Simulation summary

Task: estimate the DFT (PBEsol) result for a neutral Se vacancy (site 2 of 2) in Y8C3Se4O (R-3m) (32-atom cell).
Answer: N(E) within ~0.4 eV of E_F 0.335 states/eV per atom

Task: estimate the hybrid DFT (HSE06) result for the neutral V_Ca defect in Ca₂Pt₃RhSn₄ (P4̄m2) (30-atom cell).
Answer: N(E) within ~0.4 eV of E_F 0.365 states/eV per atom

Task: estimate the r2SCAN+rVV10+SOC result for the neutral V_Nb defect (6-fold site) in a sheet of CNb₂SSe (35-atom cell).
Answer: N(E) within ~0.4 eV of E_F 0.287 states/eV per atom

Task: estimate the DFT (r2SCAN) result for PPdSr (P6₃/mmc) (remark: doubtful).
Answer: N(E) within ~0.4 eV of E_F 0.475 states/eV per atom